DFT results

With DD-RSH-CAM, we obtain for a Ti-on-Si substitution in α-Si3N4 in P31c (Wyckoff position 6c, coordinated by 4 N at an average distance of 1.74 Å) (remark: this charge state isn't settled) a shortest Ti–N bond length, q = -3 of 1.98 angstrom, a Ti displacement from the ideal lattice site, charge state -3 of 0.33 angstrom, a shortest Ti–N bond length, q = -4 of 1.99 angstrom and a Ti displacement from the ideal lattice site, charge state -4 of 0.41 angstrom.